At the DFT-r2SCAN level, cubic ScPdAuAl [F$\bar{4}$3m] shows an interband ε$_{2}$ at 3 eV of 7.0 and an interband ε$_{2}$ at 5 eV of 8.4.
At the DFT-r2SCAN level, BaFe2C2 [I4/mmm] shows an interband ε$_{2}$ at 3 eV of 6.9 and an interband ε$_{2}$ at 5 eV of 7.5.
At the DFT-r2SCAN level, hexagonal NbRhZn [P6$_{3}$/mmc] shows an interband ε$_{2}$ at 0.5 eV of 39, an interband ε$_{2}$ at 0.75 eV of 32, an interband ε$_{2}$ at 1 eV of 30, an interband ε$_{2}$ at 1.25 eV of 32, an interband ε$_{2}$ at 1.5 eV of 29 and an interband ε$_{2}$ at 2 eV of 31.
According to DFT-r2SCAN, Mg8PtZn2 [C2/m] has an interband ε$_{2}$ at 0.5 eV of 98, an interband ε$_{2}$ at 0.75 eV of 54, an interband ε$_{2}$ at 1 eV of 31, an interband ε$_{2}$ at 1.25 eV of 33, an interband ε$_{2}$ at 1.5 eV of 40 and an interband ε$_{2}$ at 2 eV of 21.